We ran LDA on rhombohedral SrCaO2 (No. 166) (uniaxially strained by -2.4% along [0001]) and found that its elastic strain energy is 4.542 meV atom⁻¹ and its tension-positive uniaxial stress is -4.024 GPa.
When monoclinic Hf3NbTi2C6 (No. 12) (ε_biax = +1% in the (001) plane) is calculated with PET-MAD-S 1.6 (machine-learned potential), the elastic strain energy is 3.546 meV atom⁻¹ and the mean in-plane stress (negative in compression) is 4.917 GPa.
When B1 AgCl (ε_biax = -3% in the (110) plane) is calculated with MACE-MPA-0 (machine-learned potential), the elastic strain energy is 3.420 meV atom⁻¹ and the mean in-plane stress (negative in compression) is -0.807 GPa.
We ran GFN1-xTB (tight binding) on RuCo2NiSi8 (R3m) (-3% uniaxial strain along [1-100]) and found that its elastic strain energy is 4.199 meV atom⁻¹ and its tension-positive uniaxial stress is -3.070 GPa.
We ran PBE+D3(BJ) on hexagonal AlBNP (No. 187) (ε_biax = +2% in the (0001) plane) and found that its elastic strain energy is 19.96 meV atom⁻¹ and its mean in-plane stress (negative in compression) is 10.90 GPa.
When cubic Hg4Se3S (No. 215) (ε_biax = -2.4% in the (001) plane) is calculated with Stillinger-Weber (force field), the elastic strain energy is 6.775 meV atom⁻¹ and the mean in-plane stress (negative in compression) is -1.673 GPa.
When orthorhombic Au2Ag7Sn3 (No. 38) (+2.4% shear, axes [010] and [100]) is calculated with PBEsol, the elastic strain energy is 0.007 meV atom⁻¹ and the shear stress τ is -0.086 GPa.
We ran MEAM (force field) on tetragonal Ti5Co11 (No. 99) (ε_biax = +0.8% in the (100) plane) and found that its elastic strain energy is 0.966 meV atom⁻¹ and its mean in-plane stress (negative in compression) is 1.599 GPa.
We ran CHGNet 0.3.0 (machine-learned potential) on AlGaV2Se8 (C2) (-1.5% biaxial strain in the (001) plane) (remark: doubtful: it relaxed to a cell whose proportions differ from the given one's by over 8%) and found that its elastic strain energy is 0.598 meV atom⁻¹ and its mean in-plane stress (negative in compression) is -0.253 GPa.
We ran PET-OMat-S (machine-learned potential) on orthorhombic TaTiCo6Al4 (No. 25) (-1.5% biaxial strain parallel to (001), zero out-of-plane strain) and found that its elastic strain energy is 6.535 meV atom⁻¹ and its mean in-plane stress (negative in compression) is -5.793 GPa.
When CdZn5S5Se (P3m1) (+2% biaxial strain in the (11-20) plane, other dimensions held) is calculated with MACE-MPA-0 (machine-learned potential), the elastic strain energy is 7.646 meV atom⁻¹ and the mean in-plane stress (negative in compression) is 2.685 GPa.
We ran rigid-ion Morse (force field) on MgZnO2 (R-3m) (+2% biaxial strain in the (0001) plane, other dimensions held) and found that its elastic strain energy is 9.465 meV atom⁻¹ and its mean in-plane stress (negative in compression) is 7.774 GPa.
When orthorhombic ZrTiSi4 (No. 22) (ε_biax = +2.4% in the (001) plane) is calculated with PET-OMAD-S (machine-learned potential), the elastic strain energy is 13.26 meV atom⁻¹ and the mean in-plane stress (negative in compression) is 5.603 GPa.
We ran PET-MAD-S 1.6+D3(BJ) (machine-learned potential) on Na3PS4 (I-43m) (+1.5% uniaxial strain along [111]) and found that its elastic strain energy is 0.102 meV atom⁻¹ and its tension-positive uniaxial stress is 0.119 GPa.
When Mn5Co3N2 (Pmm2) (+2.4% shear strain between [010] and [100]) is calculated with PET-OMat-S (machine-learned potential), the elastic strain energy is 1.222 meV atom⁻¹ and the shear stress τ is 1.544 GPa.
We ran r2SCAN+D3(BJ)-ATM on rutile SnO2 (+2.25% shear, axes [100] and [001]) and found that its elastic strain energy is 1.909 meV atom⁻¹ and its shear stress τ is 2.256 GPa.
We ran PET-OMAD-S (machine-learned potential) on monoclinic HfSi3O8 (No. 5) (uniaxially strained by +1.6% along [001]) and found that its elastic strain energy is 0.514 meV atom⁻¹ and its tension-positive uniaxial stress is 0.573 GPa.
We ran PBEsol on weberite-type Y3TaO7 (No. 20) (+3.38% shear, axes [010] and [001]) and found that its elastic strain energy is 4.724 meV atom⁻¹ and its shear stress τ is 3.415 GPa.
When tetragonal Ba2SnTiO6 (No. 123) (uniaxially strained by +0.5% along [100]) is calculated with rigid-ion Morse (force field), the elastic strain energy is 0.183 meV atom⁻¹ and the tension-positive uniaxial stress is 0.868 GPa.
When ZrGa2-type TiAl2 (uniaxially strained by -2.4% along [100]) is calculated with PET-OMat-S (machine-learned potential), the elastic strain energy is 3.941 meV atom⁻¹ and the tension-positive uniaxial stress is -3.352 GPa.
We ran PBE on orthorhombic CeNi4Si (No. 65) (ε_biax = +1.5% in the (001) plane) and found that its elastic strain energy is 4.591 meV atom⁻¹ and its mean in-plane stress (negative in compression) is 3.253 GPa.
When HfZnO3 (R32) (+1.5% uniaxial strain along [0001]) is calculated with SevenNet-l3i5 (machine-learned potential), the elastic strain energy is 1.295 meV atom⁻¹ and the tension-positive uniaxial stress is 2.307 GPa.
When 2H-GaAs (+3% biaxial strain parallel to (0001), zero out-of-plane strain) is calculated with PBEsol+D3, the elastic strain energy is 21.68 meV atom⁻¹ and the mean in-plane stress (negative in compression) is 4.792 GPa.
When MnFeCo2Ni4 (Pmm2) (-1% uniaxial strain along [100]) is calculated with MEAM (force field), the elastic strain energy is 0.491 meV atom⁻¹ and the tension-positive uniaxial stress is -1.389 GPa.
We ran PET-OMAD-S (machine-learned potential) on monoclinic Sc3AlO6 (No. 8) (uniaxially strained by +1.6% along [010]) and found that its elastic strain energy is 2.424 meV atom⁻¹ and its tension-positive uniaxial stress is 4.293 GPa.
We ran GFN1-xTB (tight binding) on cubic In4AsN3 (No. 215) (uniaxially strained by -1.5% along [001]) and found that its elastic strain energy is 0.651 meV atom⁻¹ and its tension-positive uniaxial stress is -0.703 GPa.
We ran PBE on trigonal ScGaN2 (No. 156) (ε_biax = +1% in the (11-20) plane) and found that its elastic strain energy is 1.850 meV atom⁻¹ and its mean in-plane stress (negative in compression) is 2.370 GPa.
When tetragonal MgPbBi2 (No. 123) (ε_biax = +2.4% in the (001) plane) is calculated with PET-OMAD-S (machine-learned potential), the elastic strain energy is 4.076 meV atom⁻¹ and the mean in-plane stress (negative in compression) is 0.963 GPa.
When an isolated sheet of PbO (biaxial in-plane strain ε = +1%) is calculated with LDA, the elastic strain energy is 1.439 meV atom⁻¹ and the average in-plane stress (tensile positive) is 0.584 N/m.
When monoclinic Y2Sc2AlIn3N8 (No. 3) (uniaxially strained by -1.5% along [001]) is calculated with CHGNet 0.3.0 (machine-learned potential), the elastic strain energy is 1.330 meV atom⁻¹ and the tension-positive uniaxial stress is -2.280 GPa.
When tetragonal ThTc2Si2 (No. 139) (ε_biax = +1.6% in the (001) plane) is calculated with r2SCAN (remark: doubtful), the elastic strain energy is 5.279 meV atom⁻¹.
We ran MACE-MPA-0 (machine-learned potential) on rhombohedral Zr2MnCoSe2 (No. 160) (ε_biax = -1% in the (0001) plane) and found that its elastic strain energy is 1.755 meV atom⁻¹ and its mean in-plane stress (negative in compression) is -1.606 GPa.